r2SCAN+U predicts that MnTe2O5 (P4_2/nbc) has a shear modulus of 28 GPa and a Young's modulus of 72 GPa.
r2SCAN predicts that Mn2Hf3MoN3 (Cmme) has a shear modulus of 133 GPa and a Young's modulus of 320 GPa.
r2SCAN gives Cs4SiTe4 (P-43n) a shear modulus of 5 GPa and a Young's modulus of 13 GPa.
r2SCAN predicts that LiCo2Al (I4/mmm) has a shear modulus of 70 GPa and a Young's modulus of 175 GPa.
r2SCAN+rVV10 gives Fe4CoNiPd2Al8 (P4/mmm) a shear modulus of 97 GPa and a Young's modulus of 240 GPa.
r2SCAN gives SrAl2Si2 (P-3m1) a shear modulus of 46 GPa and a Young's modulus of 111 GPa.
r2SCAN+rVV10 predicts that LaNiPdCu (Pmma) has a shear modulus of 31.7 GPa and a Young's modulus of 86.6 GPa.
r2SCAN predicts that TiTaB4 (P6/mmm) has a shear modulus of 250.8 GPa and a Young's modulus of 583 GPa.
r2SCAN+rVV10 predicts that Cu3AsTe4 (Cm) has a shear modulus of 21 GPa and a Young's modulus of 55 GPa.
r2SCAN predicts that V2NiIn5 (P4/mbm) has a shear modulus of 52 GPa and a Young's modulus of 131 GPa.
r2SCAN predicts that CrNb8VO7 (P4/mmm) has a shear modulus of 104 GPa and a Young's modulus of 271 GPa.
r2SCAN gives Ni4Si3B (Pm) a shear modulus of 90 GPa and a Young's modulus of 233 GPa.
PBEsol gives TiCrIr2 (I4/mmm) a shear modulus of 127 GPa and a Young's modulus of 327 GPa.
r2SCAN+rVV10 gives Ba4Bi2O (I4mm) a shear modulus of 20 GPa and a Young's modulus of 50 GPa.
r2SCAN gives Ba6SrI14 (R-3) a shear modulus of 7 GPa and a Young's modulus of 20 GPa.
r2SCAN gives PtHg3 (P4/nmm) a shear modulus of 19 GPa and a Young's modulus of 52 GPa.
r2SCAN gives Ba4CaGd3Y4O15 (Pm) a shear modulus of 52 GPa and a Young's modulus of 135 GPa.
r2SCAN gives HfTiB4 (P6/mmm) a shear modulus of 259 GPa and a Young's modulus of 582 GPa.
r2SCAN predicts that Sr5CaRu3H18 (I-4m2) has a shear modulus of 35 GPa and a Young's modulus of 87 GPa.
r2SCAN gives TaFe4Si (P6_3mc) a shear modulus of 113 GPa and a Young's modulus of 286 GPa.
r2SCAN predicts that MnCoGe (P4/nmm) has a shear modulus of 46 GPa and a Young's modulus of 122 GPa.
r2SCAN predicts that Zr6ZnO (P-1) has a shear modulus of 52 GPa and a Young's modulus of 135 GPa.
r2SCAN predicts that Zn2Co3ReAsS7 (P-43m) has a shear modulus of 62 GPa and a Young's modulus of 158 GPa.
r2SCAN predicts that MgZn2GaN3 (R3m) has a shear modulus of 64 GPa and a Young's modulus of 167 GPa.